Calculations on MgHg2CoTe4 (I-42m, #121) with DFT-r2SCAN yield a volumetric mass density of 6.32 g/cc, a formation energy ΔEcp relative to the most competing phases of 50 meV/atom and an E_coh of 2.40 eV atom⁻¹.